Computed values

TASK gives Sb₂S₂Se (No. 166) an electron effective mass of 0.24 m_e.
optB88-vdW gives Co₂ZnSn (No. 225) (+0.8% (110) biaxial strain) a density of states within about 0.2 eV of the Fermi level of 0.677 states/eV per atom, a mean Fermi velocity of 3.018 10⁵ m/s, a spin polarisation near the Fermi level of 34.65 % and a largest spin moment on one atom of 0.234 μB.
r²SCAN+SOC predicts that Ca2AuSn (P4/mmm) has a formation energy of -0.8 eV/atom.
r²SCAN+D3(BJ)+SOC predicts that CdI2-type hafnium diselenide (-3.6% (0001) biaxial strain) has an energy relative to the unstrained cell of 32.54 meV/atom and a mean in-plane stress, positive in tension of -6.117 GPa.
r²SCAN+SOC gives In₄Al₂NSbAs₄ (No. 6) (+0.5% uniaxial strain parallel to [100]) an energy relative to the unstrained cell of 0.152 meV/atom and a uniaxial stress, positive in tension of 0.389 GPa.
MS2 gives VPt (P4/mmm) a density of states within about 0.2 eV of the Fermi level of 0.617 states/eV per atom and a mean Fermi velocity of 4.937 10⁵ m/s.
rev-vdW-DF2 predicts that ZrRhPdAu (Pmmm) (+1.6% uniaxial strain along [010]) has a density of states within about 0.2 eV of the Fermi level of 0.213 states/eV per atom, a mean Fermi velocity of 3.506 10⁵ m/s, an energy relative to the unstrained cell of 2.388 meV/atom and a uniaxial stress, positive in tension of 2.910 GPa.
LAK predicts that WSi (No. 129) has a volume of 14 Å³/atom.
r²SCAN+rVV10 gives LaPdGa (No. 12) a volume of 22 Å³/atom.
BLYP gives rhombohedral trinickel diselenide (remark: doubtful: it includes the strain energy of another functional's geometry) a formation energy of -0.2 eV/atom. When it is measured, the formation enthalpy is -179.5 kJ/mol (298.15 K, direct reaction calorimetry).
HSE06 gives SrMg₂Bi₂ (No. 139) ((001) in-plane biaxial strain of +2%, no out-of-plane cell relaxation) a theoretical band gap of 0.2 eV.
PBEsol gives anti-ReO3 copper nitride ((110) in-plane biaxial strain of +2.4%, no out-of-plane cell relaxation) an energy relative to the unstrained cell of 12.72 meV/atom and a mean in-plane stress, positive in tension of 6.186 GPa.
PBEsol predicts that Au3AsTe4 (I-42m) (+1.5% biaxial strain in the (001) plane) (remark: without LO-TO splitting) has a highest zone-center phonon of 169 cm-1.
TASK gives ordered LaSn₀.₂₅Ge₀.₇₅ (No. 8) (-3% (010) biaxial strain) a density of states within about 0.2 eV of the Fermi level of 0.779 states/eV per atom.
r2SCAN gives Cu3Ni3Sn2 (Fmmm) a mean distance from Cu to its 12 nearest neighbours of 2.653 Å.
MGGAC gives FrAgF5 (C2/m) a density of states within about 0.2 eV of the Fermi level of 0.077 states/eV per atom.
rSCAN gives TiMg₂ (No. 191) a volume of 20 Å³/atom.
PBEsol predicts that TiNbC (No. 160) has a formation energy of -0.6 eV/atom.
PBEsol gives MgAgZn₂ (No. 123) a formation energy of -0.1 eV/atom.
PBEsol predicts that CdCoNiPb (F-43m) has a volume of 15 Å³/atom.
r2SCAN predicts that ZrAgAl₂ (No. 123) has a volume of 18 Å³/atom.
PBEsol gives Ba4SbAs (Cmcm) a theoretical band gap of 0.0 eV.
r2SCAN gives Pb₂CdSnTe₄ (No. 160) (-1% uniaxial strain parallel to [0001]) a theoretical smallest direct gap of 0.828 eV.
rev-vdW-DF2 gives aluminum monotelluride (No. 166) (initialized in the C2/m phase) an energy relative to the R3m structure of 2.12 meV/atom.